1. VFeZn2 (space group I4/mmm, No. 139): r2SCAN real dielectric function ε1(633 nm) 3.2, imaginary relative permittivity (2nk) at 633 nm 20
2. FeNi2Rh (space group I-4m2): r2SCAN ρλ product along the least favorable axis 9.81 ×10⁻¹⁶ Ω m², transport spin polarization 49 %
3. Ca3PdGe3 (space group Cmcm, No. 63): r2SCAN intraband plasma frequency 2.13 eV, root mean square (RMS) electron velocity on the Fermi surface 3.41 ×10⁵ m/s, bulk resistivity × electron mean free path 40.9 ×10⁻¹⁶ Ω m², minimum plasma energy ħω_p 0.93 eV, maximum plasma frequency 2.85 eV, ρ0λ along the best axis 24.9 ×10⁻¹⁶ Ω m²
4. LaIrAuSn2 (space group P2_1/m, No. 11): r2SCAN mean Bader effective charge QB of La 1.63 e, mean Bader effective charge QB of Ir -1.54 e, mean Bader effective charge QB of Au -0.87 e, mean Bader effective charge QB of Sn 0.39 e